Compound & Symmetry & Method & Remark & Bulk modulus [GPa] \\
\hline
trigonal RbGaSbH & No. 156 & DFT (PBEsol) & - & 27 \\
Li2Sr2AsP & Pmc21 & r2SCAN meta-GGA & - & 43 \\
tetragonal V$_{2}$Mn$_{3}$Al & No. 123 & DFT (PBEsol) & - & 213 \\
rhombohedral MgZn$_{3}$V$_{2}$O$_{8}$ & No. 166 & MACE-MPA-0 (machine-learned potential) & - & 154 \\
rhombohedral CaPtAl$_{2}$ & No. 160 & PET-MAD-S 1.6 (machine-learned potential) & - & 69 \\
PtPd4Bi & C2/m & DFT (PBEsol) & - & 180 \\
trigonal RuAgCu$_{2}$ & No. 156 & r2SCAN meta-GGA & doubtful & 163 \\
monoclinic InGa$_{2}$Al$_{2}$Sb$_{5}$ & No. 8 & PET-OMAD-S (machine-learned potential) & - & 48 \\
monoclinic BaSr$_{2}$Mg$_{3}$O$_{6}$ & No. 5 & DFT (PBEsol) & - & 88 \\
Al2 Ca1 In2 Se3 Sr1 Te5 & P1 & PET-MAD-S 1.6+D3(BJ) (machine-learned potential) & - & 28 \\
orthorhombic Ca$_{2}$MgS$_{3}$ & No. 71 & PET-OMat-S+D3(BJ) (machine-learned potential) & - & 66 \\
H3SBr & R3m & PET-MAD-S 1.6+D3(BJ) (machine-learned potential) & doubtful: it relaxed to a cell whose proportions differ from the given one's by over 8% & 16 \\
Hf3ZrO8 & Pm & MACE-MPA-0 (machine-learned potential) & - & 221 \\
Sc2Au3In & P-3m1 & PET-OMat-S (machine-learned potential) & - & 94 \\
hexagonal Mo$_{2}$Ru$_{3}$Ni & No. 187 & MACE-MPA-0 (machine-learned potential) & - & 257 \\
Zr3ZnO & Cmcm & r2SCAN meta-GGA & - & 143 \\
cubic MnSb$_{2}$ (manganese diantimonide) & No. 205 & r2SCAN meta-GGA & - & 60 \\
orthorhombic Sr$_{8}$Cd$_{2}$In$_{2}$Sn$_{3}$Si & No. 42 & PET-OMAD-S (machine-learned potential) & - & 31 \\
tetragonal Zr$_{4}$SeS$_{3}$ & No. 107 & MACE-MPA-0 (machine-learned potential) & - & 90 \\
orthorhombic Ti$_{5}$Al$_{3}$ & No. 69 & MACE-MPA-0 (machine-learned potential) & - & 121 \\
orthorhombic TaNbNi$_{2}$ & No. 74 & r2SCAN meta-GGA & - & 216 \\
triclinic SbTeS & No. 2 & PET-OMAD-S+D3(BJ) (machine-learned potential) & - & 40 \\
hexagonal Cu$_{7}$Au & No. 187 & PET-MAD-S 1.6 (machine-learned potential) & - & 136 \\
SnGe3C2 & P3m1 & DFT (PBEsol) & - & 100 \\
monoclinic Mg$_{2}$ZrO$_{4}$ & No. 12 & MACE-MPA-0 (machine-learned potential) & - & 131 \\
monoclinic Rb$_{8}$Pt$_{2}$As$_{3}$P & No. 8 & MACE-MPA-0 (machine-learned potential) & - & 14 \\
orthorhombic Cu$_{2}$AlGaO$_{4}$ & No. 44 & SevenNet-l3i5 (machine-learned potential) & - & 159 \\
orthorhombic SrPb$_{2}$F$_{6}$ & No. 71 & DFT (PBEsol) & - & 75 \\
monoclinic W$_{2}$Mo$_{3}$S$_{10}$ & No. 8 & rVV10 & - & 58 \\
KAgInCl6 & C2 & PET-OMAD-S (machine-learned potential) & - & 15 \\
tetragonal MgHfNi$_{2}$Bi$_{2}$ & No. 122 & r2SCAN meta-GGA & - & 99 \\
monoclinic Ag$_{2}$In$_{2}$GeO$_{6}$ & No. 12 & DFT (PBEsol) & - & 93 \\